Co1 Nb1 (P6₃/mmc), point defect V_Nb⁰ (6-fold site), 36-atom cell / PBEsol / density of states within about 0.4 eV of the Fermi energy: 1.200 states/eV per atom
Ag1 Al1 S1 Te1 (Cc) / HSE06 / mean nearest-neighbour (NN) distance of silver for a coordination number of 4: 2.702 Å